When Y5P4Sb (R-3m, rhombohedral) (-1.5% biaxial strain in the (10-10) plane) is calculated with DFT-r2SCAN, the out-of-plane strain ε⊥ for the (10-10) orientation is 1.030 %.

When B5PAs3Sb (R3m) (+2% biaxial strain in the (10-10) plane) is calculated with DFT-HSE06, the out-of-plane strain ε⊥ for the (10-10) orientation is -0.569 %.